First-principles data

The point defect Zn_{La} in hexagonal La2O3 (charge +2, spin 3/2, about C3v symmetry, nucleus: La with 7 O at 2.35 to 2.80 Å, 2.77 Å from the atom with the most spin, mean of 6 alike) was studied in HSE06 (remark: a lower, rearranged state exists; the ground state is unsure; the isotropic part lacks core polarization), where its eigenvalue of the ¹³⁹La hyperfine interaction tensor with the smallest absolute value equals -4.02 MHz, its intermediate-magnitude principal value of the HFC tensor A(¹³⁹La) equals -4.58 MHz and its largest-magnitude principal value of the HFC tensor A(¹³⁹La) equals -5.64 MHz.